Calculated properties

CdC2O2N2H6I2 (P-1) was studied in r²SCAN+rVV10, where its O quadrupolar coupling constant C_Q (absolute value) equals 6.96 MHz, its highest zero-field quadrupole resonance frequency of the O nuclei equals 1.91 MHz, its N-site V_zz equals -5.51 ×10²¹ V/m², its asymmetry parameter of the electric field gradient at N equals 0.25, its N quadrupolar coupling constant C_Q (absolute value) equals 2.72 MHz and its highest zero-field quadrupole resonance frequency of the N nuclei equals 2.22 MHz.
BaYb2NiO5 (Immm, No. 71) was studied in r²SCAN+U, where its Ni quadrupolar coupling constant C_Q (absolute value) equals 50.5 MHz and its highest zero-field quadrupole resonance frequency of the Ni nuclei equals 25.2 MHz.
LaOBr (P4/nmm, No. 129) was studied in r2SCAN, where its O quadrupolar coupling constant C_Q (absolute value) equals 0.107 MHz, its highest zero-field quadrupole resonance frequency of the O nuclei equals 0.032 MHz, its Br-site V_zz equals -2.66 ×10²¹ V/m², its asymmetry parameter of the electric field gradient at Br equals 0.00, its Br quadrupolar coupling constant C_Q (absolute value) equals 19.8 MHz and its highest zero-field quadrupole resonance frequency of the Br nuclei equals 9.91 MHz.
Within r2SCAN, Ta5Nb2Ni6 (R-3m) is found to have a Ni quadrupolar coupling constant C_Q (absolute value) of 3.09 MHz and a highest zero-field quadrupole resonance frequency of the Ni nuclei of 1.63 MHz.
Cs2U3MoO12 (R-3m, No. 166) was studied in r²SCAN+U, where its Mo quadrupolar coupling constant C_Q (absolute value) equals 8.29 MHz and its highest zero-field quadrupole resonance frequency of the Mo nuclei equals 2.49 MHz.
NiCoP2S6 (C2, No. 5) was studied in r²SCAN+rVV10, where its Co quadrupolar coupling constant C_Q (absolute value) equals 114 MHz, its highest zero-field quadrupole resonance frequency of the Co nuclei equals 24.4 MHz, its P-site V_zz equals -1.31 ×10²¹ V/m² and its asymmetry parameter of the electric field gradient at P equals 0.13.
Within r2SCAN, ScHfSnC (P-3m1, No. 164) is found to have a Hf quadrupolar coupling constant C_Q (absolute value) of 516 MHz, a highest zero-field quadrupole resonance frequency of the Hf nuclei of 110 MHz, a Sn-site V_zz of -32.5 ×10²¹ V/m² and an asymmetry parameter of the electric field gradient at Sn of 0.00.
BaSrAu10 (Pmmm, No. 47) was studied in r2SCAN, where its Sr quadrupolar coupling constant C_Q (absolute value) equals 45.6 MHz and its highest zero-field quadrupole resonance frequency of the Sr nuclei equals 7.59 MHz.
CsRbGeTe2Se (C2/m, No. 12) was studied in r²SCAN+rVV10, where its Rb quadrupolar coupling constant C_Q (absolute value) equals 7.76 MHz, its highest zero-field quadrupole resonance frequency of the Rb nuclei equals 4.02 MHz, its Ge-site V_zz equals -7.63 ×10²¹ V/m², its asymmetry parameter of the electric field gradient at Ge equals 0.70, its Ge quadrupolar coupling constant C_Q (absolute value) equals 36.2 MHz and its highest zero-field quadrupole resonance frequency of the Ge nuclei equals 5.78 MHz.
ScTiGe (P-62m, No. 189) was studied in r2SCAN, where its Ti quadrupolar coupling constant C_Q (absolute value) equals 9.94 MHz and its highest zero-field quadrupole resonance frequency of the Ti nuclei equals 2.13 MHz.
Ba2MgAl7 (P-4m2, No. 115) was studied in r2SCAN, where its Mg quadrupolar coupling constant C_Q (absolute value) equals 6.07 MHz and its highest zero-field quadrupole resonance frequency of the Mg nuclei equals 1.82 MHz.
SrScPd2Al4 (Amm2, No. 38) was studied in r2SCAN, where its Sc quadrupolar coupling constant C_Q (absolute value) equals 19.4 MHz and its highest zero-field quadrupole resonance frequency of the Sc nuclei equals 3.82 MHz.
Within r2SCAN, SrLa2Zn2Ga2 (R-3m, No. 166) is found to have a La quadrupolar coupling constant C_Q (absolute value) of 12.6 MHz, a highest zero-field quadrupole resonance frequency of the La nuclei of 2.71 MHz, a Zn-site V_zz of 5.98 ×10²¹ V/m², an asymmetry parameter of the electric field gradient at Zn of 0.00, a Zn quadrupolar coupling constant C_Q (absolute value) of 17.7 MHz and a highest zero-field quadrupole resonance frequency of the Zn nuclei of 5.30 MHz.
Within r2SCAN, KUNbO6 (Pnma, No. 62) is found to have a Nb quadrupolar coupling constant C_Q (absolute value) of 21.6 MHz and a highest zero-field quadrupole resonance frequency of the Nb nuclei of 3.46 MHz.
MnInTaO6 (P42nm, No. 102) was studied in r²SCAN+U, where its In quadrupolar coupling constant C_Q (absolute value) equals 99.2 MHz, its highest zero-field quadrupole resonance frequency of the In nuclei equals 16.5 MHz, its Ta-site V_zz equals 8.44 ×10²¹ V/m², its asymmetry parameter of the electric field gradient at Ta equals 0.60, its Ta quadrupolar coupling constant C_Q (absolute value) equals 647 MHz and its highest zero-field quadrupole resonance frequency of the Ta nuclei equals 134 MHz.
Within r²SCAN+rVV10, K3LiCe3S8 (R-3m, No. 166) is found to have a Li quadrupolar coupling constant C_Q (absolute value) of 0.038 MHz, a highest zero-field quadrupole resonance frequency of the Li nuclei of 0.019 MHz, a Ce-site V_zz of 11.2 ×10²¹ V/m² and an asymmetry parameter of the electric field gradient at Ce of 0.18.
Within r²SCAN+rVV10, RbMnPaS3 (Cmcm, No. 63) is found to have a Mn quadrupolar coupling constant C_Q (absolute value) of 46.0 MHz and a highest zero-field quadrupole resonance frequency of the Mn nuclei of 12.6 MHz.
Within r²SCAN+rVV10, Cr2TiO8 (C2/c, No. 15) is found to have a Ti quadrupolar coupling constant C_Q (absolute value) of 10.7 MHz and a highest zero-field quadrupole resonance frequency of the Ti nuclei of 2.06 MHz.
Within r2SCAN, BaCa2Pd9 (R-3m, No. 166) is found to have a Ca quadrupolar coupling constant C_Q (absolute value) of 0.628 MHz and a highest zero-field quadrupole resonance frequency of the Ca nuclei of 0.135 MHz.
La2PdScO6 (C2/m, No. 12) was studied in r2SCAN, where its Sc quadrupolar coupling constant C_Q (absolute value) equals 8.90 MHz and its highest zero-field quadrupole resonance frequency of the Sc nuclei equals 1.73 MHz.
Within r2SCAN, Ti2Mo6Al (C2/m, No. 12) is found to have an Al quadrupolar coupling constant C_Q (absolute value) of 0.986 MHz and a highest zero-field quadrupole resonance frequency of the Al nuclei of 0.262 MHz.
Within r2SCAN, LaMgPH2 (P4mm) is found to have a H quadrupolar coupling constant C_Q (absolute value) of 0.022 MHz and a highest zero-field quadrupole resonance frequency of the H nuclei of 0.019 MHz.
BaNi2Ga2 (Fddd, No. 70) was studied in r2SCAN, where its Ni quadrupolar coupling constant C_Q (absolute value) equals 4.06 MHz, its highest zero-field quadrupole resonance frequency of the Ni nuclei equals 2.27 MHz, its Ga-site V_zz equals 9.50 ×10²¹ V/m², its asymmetry parameter of the electric field gradient at Ga equals 0.29, its Ga quadrupolar coupling constant C_Q (absolute value) equals 39.3 MHz and its highest zero-field quadrupole resonance frequency of the Ga nuclei equals 19.9 MHz.
Within r²SCAN+rVV10, C6H6Cl5NZr (P21/c) is found to have a Zr quadrupolar coupling constant C_Q (absolute value) of 16.5 MHz and a highest zero-field quadrupole resonance frequency of the Zr nuclei of 4.49 MHz.
KCoMoCl6 (C2, No. 5) was studied in r²SCAN+U+rVV10, where its Co quadrupolar coupling constant C_Q (absolute value) equals 84.3 MHz, its highest zero-field quadrupole resonance frequency of the Co nuclei equals 18.1 MHz, its Mo-site V_zz equals 0.73 ×10²¹ V/m², its asymmetry parameter of the electric field gradient at Mo equals 0.30, its Mo quadrupolar coupling constant C_Q (absolute value) equals 0.391 MHz and its highest zero-field quadrupole resonance frequency of the Mo nuclei equals 0.115 MHz.
Within r2SCAN, MnNiSi2 (P21, No. 4) is found to have a Ni quadrupolar coupling constant C_Q (absolute value) of 8.19 MHz and a highest zero-field quadrupole resonance frequency of the Ni nuclei of 4.16 MHz.
Sr2Ag5Ga4 (Fmmm, No. 69) was studied in r2SCAN, where its Ga quadrupolar coupling constant C_Q (absolute value) equals 28.5 MHz and its highest zero-field quadrupole resonance frequency of the Ga nuclei equals 14.6 MHz.
Within r²SCAN+U, NaMn2VF8 (Cmmm, No. 65) is found to have a Mn quadrupolar coupling constant C_Q (absolute value) of 20.4 MHz, a highest zero-field quadrupole resonance frequency of the Mn nuclei of 6.10 MHz, a V-site V_zz of -8.20 ×10²¹ V/m², an asymmetry parameter of the electric field gradient at V of 0.15, a V quadrupolar coupling constant C_Q (absolute value) of 10.3 MHz and a highest zero-field quadrupole resonance frequency of the V nuclei of 2.20 MHz.
Ca2MgScS4 (P2/m, No. 10) was studied in r2SCAN, where its Sc quadrupolar coupling constant C_Q (absolute value) equals 3.36 MHz and its highest zero-field quadrupole resonance frequency of the Sc nuclei equals 0.699 MHz.
Within r²SCAN+rVV10, Rb2ThI4Cl2 (C2/m, No. 12) is found to have a Th quadrupolar coupling constant C_Q (absolute value) of 2266 MHz, a highest zero-field quadrupole resonance frequency of the Th nuclei of 679 MHz, an I-site V_zz of 10.8 ×10²¹ V/m², an asymmetry parameter of the electric field gradient at I of 0.77, an I quadrupolar coupling constant C_Q (absolute value) of 180 MHz and a highest zero-field quadrupole resonance frequency of the I nuclei of 49.4 MHz.
Within r2SCAN, LaMg2AuIn (I4mm, No. 107) is found to have a Mg quadrupolar coupling constant C_Q (absolute value) of 3.03 MHz, a highest zero-field quadrupole resonance frequency of the Mg nuclei of 0.844 MHz, an In-site V_zz of 1.60 ×10²¹ V/m², an asymmetry parameter of the electric field gradient at In of 0.00, an In quadrupolar coupling constant C_Q (absolute value) of 29.9 MHz and a highest zero-field quadrupole resonance frequency of the In nuclei of 4.99 MHz.
Within r2SCAN, Cs2SrP2O6 (R-3m) is found to have an O quadrupolar coupling constant C_Q (absolute value) of 4.75 MHz and a highest zero-field quadrupole resonance frequency of the O nuclei of 1.41 MHz.